Calculated properties

[In(CH3N5)(OH)(H2O)4]²⁺ + CH2N5⁻ = [In(CH2N5)(CH3N5)(OH)(H2O)3]⁺ + H2O (aqueous), ligand, in any protonation state: 5-aminotetrazolate
functional: LC-ωPBE-D3(BJ)/SMD//B3LYP-D4 with no outer waters
remark: the same calculation in ωB97M-V/SMD missed its lab check; the method's mean absolute error on like measurements is 8.8 log units
binding constant expressed as log10 K at 25 °C: 7.4

aqueous-phase ligand substitution step [Ba(H2O)9]²⁺ + NH3 ⇄ [Ba(NH3)(H2O)8]²⁺ + H2O
functional: PBE0-D3(BJ)/SMD//B3LYP-D4 with no outer waters
remark: the same calculation in ωB97M-V/SMD missed its lab check; the method's mean absolute error on like measurements is 8.8 log units
binding constant expressed as log10 K at 25 °C: -0.7

the aqueous equilibrium [Bi(H2O)8]³⁺ + C2H8N2 ⇌ [Bi(C2H8N2)(H2O)5]³⁺ + 3 H2O, ligand, in any protonation state: ethylenediamine
functional: ωB97M-V/SMD//B3LYP-D4 with 12 explicit outer waters plus a DLPNO-CCSD(T) correction found without them
remark: the same calculation in ωB97M-V/SMD missed its lab check; the method's mean absolute error on like measurements is 2.3 log units; a structure keeps a stray imaginary mode
binding constant expressed as log10 K at 25 °C: 12.8

formation of [Ga(NH2OH)(H2O)5]³⁺ from [Ga(H2O)6]³⁺ and NH2OH in water with loss of H2O, ligand, in any protonation state: hydroxylamine
functional: ωB97M-V/SMD//B3LYP-D4 with no outer waters
remark: this method missed its lab check; the method's mean absolute error on like measurements is 8.1 log units
binding constant expressed as log10 K at 25 °C: 5.6
standard Gibbs free energy change for the reaction at 25 °C: -31.7 kJ mol⁻¹

ligand exchange reaction [SnCl3(H2O)3]⁺ + Cl⁻ → [SnCl4(H2O)2] + H2O in water
functional: PBE0-D3(BJ)/SMD//B3LYP-D4 with no outer waters
remark: the same calculation in ωB97M-V/SMD missed its lab check; the method's mean absolute error on like measurements is 8.8 log units
binding constant expressed as log10 K at 25 °C: 14.2

reaction [Ni(H2O)6]²⁺ + C2O4²⁻ ⇌ [Ni(C2O4)(H2O)4] + 2 H2O in aqueous solution, ligand, in any protonation state: oxalate
functional: ωB97M-V/SMD//B3LYP-D4 with 12 explicit outer waters
remark: this method missed its lab check; the method's mean absolute error on like measurements is 1.8 log units
binding constant expressed as log10 K at 25 °C: 9.4
standard Gibbs free energy change for the reaction at 25 °C: -53.9 kJ mol⁻¹

[Mn(H2O)6]²⁺ + H3SiO4⁻ = [Mn(H3SiO4)(H2O)5]⁺ + H2O (aqueous), ligand, in any protonation state: silicate
functional: PBE0-D3(BJ)/SMD//B3LYP-D4 with no outer waters
remark: the same calculation in ωB97M-V/SMD missed its lab check; the method's mean absolute error on like measurements is 8.8 log units
binding constant expressed as log10 K at 25 °C: 9.8

ligand exchange in water (C4H13N3 + [Ru(H2O)6]³⁺ ⇌ [Ru(C4H13N3)(H2O)3]³⁺ + 3 H2O), ligand, in any protonation state: diethylenetriamine
functional: r2SCAN-D4/SMD//B3LYP-D4 with no outer waters
remark: the same calculation in ωB97M-V/SMD missed its lab check; the method's mean absolute error on like measurements is 8.8 log units
binding constant expressed as log10 K at 25 °C: 43.9